[r²SCAN] YAg2Ga [P6_3/mmc, No. 194]: optical dielectric constant (real part, 633 nm) = 4.5, dielectric loss factor ε″ at 633 nm wavelength = 13
[HSE06] Ca3B2N4 [Immm, No. 71]: calculated Eg (direct) = 2.67 eV, calculated Eg^SOC = 2.52 eV